Computed values

a Si dangling bond (backed by three C) near the interface of SiO2 on 4H-SiC(11-20), 0.8 Å into the 4H-SiC from interface 1, total charge +1, reaction: Si-H + H on an anion → bare Si + H2 / r2SCAN + transition-state theory with a kT/h prefactor (remark: one path at one site in one model; the H2 is bound to the site; the same calculation in HSE06 missed its lab check) / lg(k_f/s⁻¹), ZPE-corrected, at 125 °C: 4.2 / lg(k_f/s⁻¹), ZPE-corrected, at 400 °C: 8.0
intact Si-O bond near the HfO₂/SiO₂/Si(110) interface, 1.0 Å into the amorphous SiO2 from interface 1, the upper (110) face of Si against SiO2, total charge 0, reaction: among the atoms of Si-O + H2, a step that breaks H-H and forms O-H and Si-H / r2SCAN + transition-state theory with a kT/h prefactor (remark: one path at one site in one model; a more direct path may be much lower; may include a change elsewhere in the stack; the reactants have a lower arrangement; not checked against measurements) / lg(k_f/s⁻¹), ZPE-corrected, at 125 °C: -5.2 / lg(k_f/s⁻¹), ZPE-corrected, at 400 °C: 2.4
O vacancy near the SiO₂/Si₀.₅Ge₀.₅(001) interface, with Si₀.₅Ge₀.₅ strained to Si, 5.7 Å into the amorphous SiO2 from interface 1, total charge 0, reaction: Si-Si + HF → Si-F + H-Si / HISS + transition-state theory with a kT/h prefactor (remark: one path at one site in one model; the reactants have a lower arrangement; not checked against measurements) / lg(k_f/s⁻¹), ZPE-corrected, at 125 °C: -2.2 / lg(k_f/s⁻¹), ZPE-corrected, at 400 °C: 4.2
intact N site in the near-interface region of Si₄O₅N₂ on Si(001), 0.6 Å into the Si from interface 1, total charge +1, reaction: H in a bond of the channel → H on the interface's N / HISS + transition-state theory with a kT/h prefactor (remark: one path at one site in one model; not checked against measurements) / lg(k_f/s⁻¹), ZPE-corrected, at 125 °C: -6.2 / lg(k_f/s⁻¹), ZPE-corrected, at 400 °C: 1.8
V_O near the a-Hf₀.₅Zr₀.₅O₂/a-SiO₂ interface, 5.4 Å into the amorphous SiO2 from interface 1, total charge 0, reaction: Si-Si + H2 → Si-H + H-Si / RPBE + transition-state theory with a kT/h prefactor (remark: one path at one site in one model; not checked against measurements) / lg(k_f/s⁻¹), ZPE-corrected, at 125 °C: -32.9 / lg(k_f/s⁻¹), ZPE-corrected, at 400 °C: -14.0